Within LDA on r²SCAN+rVV10 geometries, a free-standing (001) film of 6 cation layers cut from monoclinic (P21/c) Hf0.5Zr0.5O2 (Hf and Zr in alternate planes, 2×1 cell, bare, doped with 1 Si for Hf per 53 Å² cell, dopants in the second cation layer at the face with the lower vacuum level before doping) (remark: the same calculation in r2SCAN+rVV10 missed its lab check) is found to have a segregation energy from the film's middle (negative if favorable) of 0.043 eV per Si.